- KNb8O14 in P-3m1: r²SCAN formation energy per atom -2.63 eV per atom
- RuTaO5 in Cc: HSE06 formation energy per atom -1.84 eV per atom
- hexagonal Sc$_3$Co$_{11}$B$_4$ in P6/mmm: r²SCAN formation energy per atom -0.31 eV per atom
- CaPt4B in P6/mmm: r²SCAN formation energy per atom -0.72 eV per atom
- triclinic RuAlSi$_2$P$_5$ in P1: r²SCAN formation energy per atom -0.42 eV per atom
- orthorhombic K$_2$LiVO$_4$ in Cmc2$_1$: r²SCAN formation energy per atom -2.44 eV per atom
- tetragonal K$_5$Na$_{24}$Cu in I$\bar{4}$2m: r²SCAN formation energy per atom 0.04 eV per atom
- orthorhombic Re$_3$Ir$_{11}$Al$_{16}$ in Cmmm: r²SCAN formation energy per atom -0.84 eV per atom
- CaFe2O4 in Pnma: r2SCAN+U formation energy per atom -2.19 eV per atom [measured: formation enthalpy -1530.9 kJ/mol (298 K)]
- Pb3HfO8 in P-421m: r²SCAN formation energy per atom -1.65 eV per atom
- monoclinic Li$_{48}$AgO$_{22}$N in Pm, no spin: r²SCAN formation energy per atom -1.71 eV per atom
- CsK3LaBi3S8 in R-3m: r²SCAN formation energy per atom -1.22 eV per atom
- Ca12Si3O16(OH)4 in P-421c: PBEsol formation energy per atom -2.78 eV per atom
- orthorhombic KGd(CO$_3$)$_2$ in Pmc2$_1$: r²SCAN formation energy per atom -2.27 eV per atom
- monoclinic Ba$_7$Ca$_{16}$HgBr$_{48}$ in Cm: r2SCAN0 formation energy per atom -2.37 eV per atom
- monoclinic Li$_3$SbO$_4$ in P2/c: r²SCAN formation energy per atom -2.02 eV per atom
- triclinic Ni$_{12}$Pt$_{12}$Si$_{22}$BAs in P1: r²SCAN formation energy per atom -0.54 eV per atom
- KScSe2 in R-3m: r²SCAN formation energy per atom -1.88 eV per atom
- Bi2MgO4 in P21/c: r2SCAN+rVV10 formation energy per atom -1.81 eV per atom
- trigonal Na$_3$ScGe$_2$Se$_6$ in P312: r2SCAN+rVV10 formation energy per atom -1.11 eV per atom
- trigonal TiSnS$_2$ in P$\bar{3}$m1: r2SCAN+rVV10 formation energy per atom -1.10 eV per atom
- Ag15Sn2P15N32 in I-4: HSE06 formation energy per atom -0.04 eV per atom
- rhombohedral Cd(OH)F in R3m: r2SCAN+rVV10 formation energy per atom -1.68 eV per atom
- trigonal Ni$_2$Te in P$\bar{3}$m1: r²SCAN formation energy per atom -0.13 eV per atom